Computed values

| formula | space group | case | functional | remark | result |
|---|---|---|---|---|---|
| h-BN | P63/mmc | Mg on B's site next to N on B's site, at the measured lattice, charge 0, spin 1/2, about C1 symmetry, nucleus: N with 3 N at 1.31 to 1.41 Å, part of the defect and with the most spin | HSE | - | isotropic ¹⁴N hfcc 45.5 MHz; ¹⁴N anisotropic hyperfine constant b (A∥ = a + 2b) 29.6 MHz; ¹⁴N NQCC -5.57 MHz; η$_{EFG}$ 0.28; spin density integrated over the atom's Voronoi cell 0.433 electrons; PAW-sphere s spin population of the atom 0.021 electrons |
| wurtzite AlN | - | Li replacing Al (LiAl), charge -1, spin 1/2, about C3v symmetry, nucleus: N with 3 Al at 1.89 Å and 1 Li at 2.37 Å, with the most spin | PBEsol on HSE06 geometries | - | isotropic ¹⁴N hfcc 14.4 MHz; ¹⁴N anisotropic hyperfine constant b (A∥ = a + 2b) 25.2 MHz; ¹⁴N NQCC 3.76 MHz; spin density integrated over the atom's Voronoi cell 0.542 electrons |
| wurtzite GaN | P63mc | Ge on Ga's site next to interstitial F, charge +1, spin 1/2, about C1 symmetry, nucleus: N with 3 Ga at 1.89 to 1.95 Å and 1 F at 2.15 Å, with the most spin | DD-PBE0 on HSE06 geometries | this charge is never the stable one | isotropic ¹⁴N hfcc 29.4 MHz; ¹⁴N anisotropic hyperfine constant b (A∥ = a + 2b) 38.5 MHz; ¹⁴N NQCC 3.95 MHz; spin density integrated over the atom's Voronoi cell 0.791 electrons |
| beta-Si3N4 | P63/m | Hf on Si's site next to Mg on Si's site, charge -1, spin 1/2, about Cs symmetry, nucleus: N with 3 Si at 1.75 to 1.77 Å, 2.86 Å from the atom with the most spin, mean of 2 alike | r2SCAN on HSE06 geometries | in a test radical the isotropic part was over 25% off the all-electron value | isotropic ¹⁴N hfcc 8.37 MHz; ¹⁴N anisotropic hyperfine constant b (A∥ = a + 2b) 4.91 MHz |